Simulation summary

We ran r²SCAN+rVV10 on the reaction Si-Si + H2S → Si-SH + H-Si of one molecule with one Si-Si bond in a-Si:H (10% H, H12Si108 cell) (at one 2.45 Å bond picked for a low product, with the attacked Si bonded to 1 H and 3 Si, and the leaving Si to 4 Si at angles of 109°, 119° and 122° to the bond, with the molecule beside it, before it reacts) (remark: a learned potential made the glass) and found that its r(Si_attacked···Si_leaving) is 2.45 Å, its Si···S separation of the attacked centre and the guest molecule's S is 3.98 Å, its distance between the S of the molecule and the transferred H is 1.35 Å and its distance between the leaving Si and the transferred H is 4.81 Å.